In₂GeTe (space group I4̄2d)
functional: HSE
net magnetization: 0.00 μB/atom

Ni₇GaAs₂ (space group I4/mmm)
functional: r²SCAN
density: 8.50 g/cc
energy relative to the most stable decomposition products: 23 meV per atom
E_coh per atom: 4.37 eV per atom
DOS at the Fermi level: 0.35 per eV per atom